Q: What does HSE06 hybrid DFT give for BiScO4 in Cmmm?
A: The calculated band gap Eg is 1.80 eV.